DFT results

PET-OMat-S (machine-learned potential) run on orthorhombic TaNbV2N4 in Pmm2, No. 25, +2% (001) biaxial strain finished: elastic strain energy = 18.00 meV/atom, average in-plane stress (σxx + σyy)/2 (tensile > 0) = 14.11 GPa
r²SCAN run on FeBr2 in P42/mnm (remark: not the ground state) finished: largest single-site spin moment (m_max) = 3.491 μ_B [measured: FeBr2 (hexagonal, P-3m1): ordered moment 4.4 μB (for Fe, neutron diffraction)]
EAM (force field) run on tetragonal CoNiCu2 in P4mm, No. 99 finished: mean atomic volume = 11.4 A^3/atom
PET-MAD-S 1.6 (machine-learned potential) run on trigonal HfTiCN in P3m1, No. 156 finished: GH = 140.7 GPa, aggregate Young's modulus Y (VRH) = 351.8 GPa, C11 = 465.7 GPa, C12 = 130.7 GPa, C13 = 102.8 GPa, C33 = 508.9 GPa